Simulation summary

compound & case & functional & combined contribution of all silver atoms to the net spin magnetisation [electrons] & combined contribution of all gallium atoms to the net spin magnetisation [electrons] & combined contribution of all oxygen atoms to the net spin magnetisation [electrons] \\
\hline
β-gallium(III) oxide & Ag$_\text{Ga}$, charge state +1, total spin 1/2, Ga site with CN = 6 (avg. Ga–O 2.00 Å), point group ≈ C1 & DD-PBE0 on HSE06 geometries & 0.30 & -0.01 & 0.70 \\